First-principles data

freestanding Hf0.5Zr0.5O2 membrane with (100) faces and 8 cation layers, derived from the tetragonal P42/nmc polymorph, indexed on a 3.6 × 3.6 × 5.2 Å cell, Hf and Zr in alternate planes, bare by r²SCAN+rVV10 (remark: this method missed its lab check; it may have no barrier to the lower form; only metastable) → deviation of the cation interplanar spacing d_1,2 from its bulk value (planes indexed from the surface, averaged over the two film surfaces) -15.4 %, deviation of the cation interplanar spacing d_2,3 from its bulk value (planes indexed from the surface, averaged over the two film surfaces) 8.8 %, deviation of the cation interplanar spacing d_3,4 from its bulk value (planes indexed from the surface, averaged over the two film surfaces) -2.6 %, deviation of the cation interplanar spacing d_4,5 from its bulk value (planes indexed from the surface, averaged over the two film surfaces) 2.3 %